Computed values

Calculations on CaAgRhH$_{6}$ (space group F$\bar{4}$3m, No. 216) (uniaxially strained by -1.5% along [001]) with DD-r²SCANH yield a calculated direct gap E$_{g}$,dir of 5.165 eV.

With DFT-PBEsol, we obtain for LaPdSb (space group F-43m) a minimum optical phonon frequency ω$_{min}$ at the Γ point (imaginary modes negative) of 114.0 cm⁻¹ and a double refraction (n$_{e}$ − n$_{o}$) of 0.000.